Computed values

Crystal; System; Method; Remark; Electron-impact ionization rate constant (Maxwellian EEDF, Te = 2 eV) [m³/s]; Electron-impact ionization rate constant (Maxwellian EEDF, Te = 3 eV) [m³/s]; Electron-impact ionization rate constant (Maxwellian EEDF, Te = 5 eV) [m³/s]; Electron-impact ionization rate constant (Maxwellian EEDF, Te = 10 eV) [m³/s]
gaseous W(NH2); name: amidotungsten; binary-encounter-Bethe (BEB) theory on Hartree-Fock orbitals with an ωB97M-V threshold; "not checked against measurements; Hartree-Fock's electronic state may differ from DFT's; a ground state's spin is unsure"; 1.2e-15; 5.6e-15; 2.4e-14; 8.5e-14
gaseous HCHO; name: formaldehyde; binary-encounter-Bethe (BEB) theory on Hartree-Fock orbitals with an ωB97M-V threshold; not checked against measurements; 5.3e-17; 4.9e-16; 3.6e-15; 2.1e-14
gaseous Hf(NMe2)(OEt); name: (dimethylamido)(ethoxo)hafnium; binary-encounter-Bethe (BEB) theory on Hartree-Fock orbitals with an ωB97M-V threshold; "not checked against measurements; Hartree-Fock's electronic state may differ from DFT's"; 2.5e-15; 1.1e-14; 4.2e-14; 1.6e-13
gaseous Ru(allyl)2(CO)2; name: bis(allyl)dicarbonylruthenium; binary-encounter-Bethe (BEB) theory on Hartree-Fock orbitals with an ωB97M-V threshold; "not checked against measurements; Hartree-Fock's electronic state may differ from DFT's"; 7.5e-16; 5.2e-15; 3.1e-14; 1.6e-13
gaseous TaCl3(OH); name: trichloro(hydroxo)tantalum; binary-encounter-Bethe (BEB) theory on Hartree-Fock orbitals with an ωB97M-V threshold; "not checked against measurements; Hartree-Fock's electronic state may differ from DFT's"; 3.8e-16; 2.8e-15; 1.8e-14; 9.9e-14
gaseous Se(SiH3)2; name: bis(silyl)selenium; binary-encounter-Bethe (BEB) theory on Hartree-Fock orbitals with an ωB97M-V threshold; not checked against measurements; 4.6e-16; 3.5e-15; 2.1e-14; 1e-13
gaseous RuF3(NH2); name: amidotrifluororuthenium; binary-encounter-Bethe (BEB) theory on Hartree-Fock orbitals with an ωB97M-V threshold; "not checked against measurements; its ionization threshold is unsure; Hartree-Fock's electronic state may differ from DFT's; a ground state's spin is unsure"; 4.6e-17; 5.6e-16; 5.4e-15; 4e-14
gaseous CoBr3; name: cobalt tribromide; binary-encounter-Bethe (BEB) theory on Hartree-Fock orbitals with an ωB97M-V threshold; "not checked against measurements; Hartree-Fock's electronic state may differ from DFT's"; 2.9e-16; 2.8e-15; 2e-14; 1e-13